Computed values

a 4-atom W cluster on bare α-MoO3(010)
functional: r2SCAN+rVV10
remark: this method missed its lab check; reactions weren't searched for, so a lower one may exist
energy of a form that breaks surface bonds, relative to the lowest intact form: -1.30 eV

CoSi2 film grown by thermal ALD from sequential CoCl2 and SiH3Cl exposures, in that order, on Co/Si-terminated CoSi2(110), doses: 10 Pa for 2 s then 100 Pa for 10 s, with 5 s purges
functional: a mean-field microkinetic model on rev-vdW-DF2 (worse than guessing on published processes)
remark: this model missed its lab check; growth may be false or begin too cold, as the functionals may put it too far downhill; growth from the precursor alone may be false; some by-products' volatility is assumed; saturation is unsure, as dense layers rebuild the surface; unlimited, CVD-like growth from an endless supply of gas, with solid CoCl2 favoured; the amount may depend on the film's assumed reach; growth may be false, as a reactant would probably just condense
net Co growth per cycle (200 °C): 36 atoms/nm²
net Si growth per cycle (200 °C): 73 atoms/nm²

interstitial F near the a-HfO2/a-In3GaZn2O8 interface, 0.6 Å into the amorphous HfO2 from interface 2, bonded to 1 Hf at charge +1, bonded to 2 Hf at charge -1, Fermi level at the VBM of amorphous In3GaZn2O8, against F2 molecules
functional: HISS
remark: one site in one model; includes a wider rearrangement of the stack; not converged with the cell's size; not checked against measurements
formation energy (charge 0): -0.86 eV
formation energy (charge -1): 0.56 eV

reaction cyclo[CCHCHCHCH]* → CHCHCHCHC* on Al/Cu-terminated θ-CuAl2(101)
functional: optB88-vdW//rev-vdW-DF2
remark: not checked against measurements
reaction energy (each species adsorbed separately): 0.58 eV